Calculated properties

Formula, Case, Functional, Remark, Adsorption energy E_ads (negative = exothermic) [eV]
Al(CH3)3 adsorbed on Si(100)-(2×1) with each dimer atom bonded to a single Cl, "undissociated, 0.85 molecules/nm²", rev-vdW-DF2//r²SCAN+rVV10, "not checked against measurements; counts from the monomer, though the vapour can be largely dimers; at best metastable, as a reacted form is lower in r2SCAN+rVV10", -0.34
AlMe3 adsorbed on α-cristobalite SiO2(101) with 4.9 Cl per nm², "undissociated, 0.61 molecules/nm²", HSE06-D3//r²SCAN+rVV10, "not checked against measurements; counts from the monomer, though the vapour can be largely dimers; at best metastable, as a reacted form is lower in r2SCAN+rVV10", -0.47
"HCOOH adsorbate on a fluorinated m-HfO2(-111) slab, 18.3 F atoms/nm²", "undissociated, 0.76 molecules/nm²", ωB97M-V//r²SCAN+rVV10, "not checked against measurements; the surface is metastable, as it has a lower form; a bond of the surface opens", -1.28
"toluene adsorbed on hydroxylated α-Al2O3(0001), with 15.3 bridging OH per nm²", "undissociated, 0.73 molecules/nm²", ωB97M-V//r²SCAN+rVV10, not checked against measurements, -0.68